Simulation summary

1. trigonal Cu2NiW (P-3, No. 147): DFT-r2SCAN energy above competing phases 68 meV/atom, cohesive energy 5.06 eV/atom, states at Fermi level 0.48 per eV per atom
2. monoclinic Zn2CdTeSe2 (Cc, No. 9): r2SCAN+rVV10 energy above competing phases 43 meV/atom
3. tetragonal GaZnMn2 (P4/mmm, No. 123): DFT-r2SCAN energy above competing phases 22 meV/atom, states at Fermi level 0.42 per eV per atom
4. CaMg15Si8 (F-43m): DFT-r2SCAN energy above competing phases 29 meV/atom
5. hexagonal AlF3 (P6_322, No. 182): DFT-r2SCAN energy above competing phases 51 meV/atom
6. monoclinic Cu3WAs4 (Cm, No. 8): r2SCAN+rVV10 energy above competing phases 43 meV/atom, cohesive energy 4.12 eV/atom, states at Fermi level 0.32 per eV per atom
7. tetragonal ZnYAsO (P4/nmm, No. 129): DFT-HSE06 energy above competing phases -15 meV/atom
8. Cr5AlC4 (P63/mmc): DFT-r2SCAN energy above competing phases 53 meV/atom, states at Fermi level 0.65 per eV per atom
9. monoclinic Ti2O3 (C2/m, No. 12): r2SCAN+U energy above competing phases 13 meV/atom
10. SrTa2H6 (Cc): DFT-r2SCAN energy above competing phases 28 meV/atom, states at Fermi level 0.30 per eV per atom
11. tetragonal Mn3Cu2Te4 (I-42m, No. 121): r2SCAN+rVV10 (remark: with spin-orbit coupling) energy above competing phases 51 meV/atom
12. monoclinic InFeZnO4 (P2_1/c, No. 14): r2SCAN+U energy above competing phases 10 meV/atom
13. hexagonal FeTi5Sb3 (P6_3/mcm, No. 193): DFT-r2SCAN energy above competing phases -1 meV/atom
14. tetragonal Fe2CuTlSe2S2 (I-4m2, No. 119): DFT-r2SCAN energy above competing phases 32 meV/atom
15. cubic Sn2Cs2Se3 (P2_13, No. 198): rev-vdW-DF2 (remark: with spin-orbit coupling) energy above competing phases 41 meV/atom
16. monoclinic SnRh2ZnO6 (Cm, No. 8): r2SCAN+rVV10 energy above competing phases 43 meV/atom, cohesive energy 4.76 eV/atom, states at Fermi level 0.04 per eV per atom